Simulation summary

When H4 Lu1 O4 Sc3 Se4 [Cm] is calculated with DFT-r2SCAN, the volume is 14.8 Å³/atom.

We ran DFT-PBEsol on Fe1 Mn1 Ni1 Pt6 [Fmm2] and found that its volume is 14.0 Å³/atom.

When Ag3 Cd4 Mg2 Y3 [Imm2] is calculated with DFT-r2SCAN, the volume is 21.6 Å³/atom.

When MoCS [Cmc21] is calculated with DFT-PBEsol, the volume is 11.5 Å³/atom.